Calculations on the reaction Si-H* + SiH2(NHtBu)2 → Si-SiH2(NHtBu)* + tBuNH2 (ligand exchange on a hydrogen-ended surface) on Si(100)-(2×1), with one H on each dimer atom (1.18 nm² cell) with rev-vdW-DF2//r2SCAN+rVV10 (remark: not checked against measurements) yield an adsorption energy before reaction (negative if bound) of -0.60 eV, a reaction energy (from the separated reactants to the separated products) of 0.15 eV, a reaction energy (from the separated reactants to the separated products, at the best site found) of 0.07 eV, a reaction energy (from the separated reactants to the adsorbed products, before desorption) of -0.15 eV and a desorption energy of the gaseous product of 0.31 eV.
With ωB97M-V//r2SCAN+rVV10 with a CCSD(T) cluster correction, we obtain for the etch step (*O)2SiF2 + HF(g) → (*O)SiF3 + *OH (HF breaking the Si-O back bond) on OH-terminated a-SiO$_2$, 4.1 OH/nm² (initial first coordination shell of one Si: F at 1.58, 1.58 Å and O at 1.59, 1.61 Å, in-plane cell area 1.45 nm²) (remark: not checked against measurements; one patch of a glass that a learned potential made; one site of one small amorphous model; the surface is metastable, as it has a lower form) an adsorption energy before reaction (negative if bound) of -0.55 eV.
Calculations on the etch step (*Ge)GeH(OH)2 + HCl(g) → *GeH + GeHCl(OH)2(g) (HCl breaking the last Ge-Ge back bond) on H-terminated Ge(111) (one H per surface Ge atom) (supercell cross-section 1.25 nm²) with HSE06-D3(BJ)//r2SCAN+rVV10 (remark: not checked against measurements) yield an adsorption energy before reaction (negative if bound) of -0.40 eV, a reaction energy (from the separated reactants to the separated products) of -0.01 eV, a reaction energy (from the separated reactants to the adsorbed products, before desorption) of -0.32 eV and a desorption energy of the gaseous product of 0.31 eV.